First-principles data

1. hexagonal lanthana [P-3m1], Zr_La-O_i complex, charge +2, spin 1/2, about C1 symmetry, nucleus: O with 1 O at 1.33 Å and 4 La at 2.60 to 2.82 Å, 1.33 Å from the atom with the most spin: r2SCAN on HSE06 geometries nuclear quadrupole coupling constant of ¹⁷O -15.6 MHz, integrated spin magnetization in the atom's Voronoi volume 0.306 electrons
2. molybdenum [Im-3m], (100) cleavage with Zn replacing Mo atoms at the fracture plane, 2.52 Zn per nm² or 1 per 4 primitive cells of the plane, neutral cell, cut between atomic planes 1.58 Å apart: r²SCAN (remark: r2SCAN probably overstates the clean faces' magnetism) unrelaxed separation energy at an opening displacement of 0.25 Å 0.393 J/m^2, unrelaxed separation energy at an opening displacement of 0.45 Å 1.056 J/m^2, unrelaxed separation energy at an opening displacement of 0.65 Å 1.828 J/m^2, unrelaxed separation energy at an opening displacement of 0.9 Å 2.779 J/m^2, unrelaxed separation energy at an opening displacement of 1.4 Å 4.305 J/m^2, unrelaxed separation energy at an opening displacement of 2.2 Å 5.664 J/m^2
3. 2H-phase WS2 (P63/mmc) with 2.08% C-for-S substitution (dopant concentration 7.7×10²⁰ cm⁻³), bulk layered crystal, periodic array of neutral dopants, at the undoped r2SCAN+rVV10 lattice, no spin-orbit coupling: LAK on r2SCAN+rVV10 geometries (remark: not checked against measurements) energy of the conduction-band valley at fractional position 0.25 along the K→H line relative to the conduction-band minimum, undoped host 0.164 eV, change upon doping in the energy offset from the CBM of the conduction valley at fractional position 0.25 on the path from K to H -0.083 eV
4. diamond cubic silicon, In_Si-Cr_i complex, charge +1, spin 2, about Cs symmetry, nucleus: Si with 4 Si at 2.33 to 2.36 Å, 4.89 Å from the atom with the most spin: HSE integrated spin magnetization in the atom's Voronoi volume 0.018 electrons, spin-up minus spin-down s occupation in the atom's PAW sphere 0.003 electrons, integrated p spin density inside the atomic PAW sphere 0.005 electrons, d contribution to the site's PAW-sphere spin magnetisation 0.001 electrons